First-principles data

PBE run on Mg3O5Zn2(001) slab in Immm, 15.1-Å-thick slab finished: surface energy γ = 1.47 J/m2
PBEsol0 run on CuGaO8W2 in P2 finished: calculated widest gap in the density of states around EF = 2.178 eV, calculated occupied-unoccupied gap = 2.178 eV
MACE-MPA-0 (machine-learned potential) run on Fe5Ni in Cmmm finished: formation energy per atom = 0.03 eV per atom
HSE06@PBE run on ZrPt2Se2S4, sheet finished: E_vac − E_CBM = 4.45 eV
r2SCAN run on PtRu3 in Imm2, neutral missing Pt atom (VPt), ruthenium-rich, 36 atoms/cell finished: formation energy = 2.26 eV
PBE run on AlGa3O6 in R3, neutral missing Al atom (VAl), 40-atom supercell, referenced to the pure elements finished: formation energy = 11.76 eV
PBEsol+D3(BJ) run on LiBiCl2Br2 in Cmmm finished: lowest optical-branch frequency at the BZ center (negative for an imaginary mode) = -26.39 cm^-1
PBE0@PBE run on GeSi3O8 in C2, neutral Ge-on-Si antisite (site 2 of 2), 24-atom cell finished: calculated widest gap in the density of states around EF = 7.296 eV, calculated occupied-unoccupied gap = 7.296 eV
PBEsol0 run on Pb4SeTe3 in Pm-3m (remark: doubtful: it includes the strain energy of another functional's geometry) finished: enthalpy of mixing ΔH_mix from the Fm-3m end members PbSe and PbTe = 29.37 meV/atom
LDA run on As4Ga5P in R3m (remark: doubtful: it includes the strain energy of another functional's geometry) finished: formation energy per atom = -0.33 eV per atom
rev-vdW-DF2 run on AlCl2CrO2 in Pmm2 finished: volume per atom = 15.4 Å3/atom
LDA run on HfSSe in P3m1, sheet, 4 ML (remark: doubtful) finished: E_vac − E_CBM = 5.42 eV
r2SCAN run on L10 FeNi(110) slab in P4/mmm, 8.7-Å-thick slab (remark: doubtful: it includes the strain energy of another functional's geometry) finished: surface energy γ = 2.53 J/m2
PBEsol run on indium (In) in P6_3/mmc, (0001) surface, 5.4-Å-thick slab finished: surface energy γ = 0.44 J/m2 [measured: In (phase not stated): mean surface energy = 0.674 J/m² (high temperature, printed temperature unit doubtful)]
AM05 run on LiNaNb2O6 in R3 finished: calculated widest gap in the density of states around EF = 3.149 eV, calculated occupied-unoccupied gap = 3.149 eV
PBEsol run on Ta5TiC6 in Cmmm, Ge substituting for C (site 1 of 4), 8.33% Ge finished: near-Fermi-level density of states (DOS, window half-width ≈ 0.4 eV) = 0.313 states/eV per atom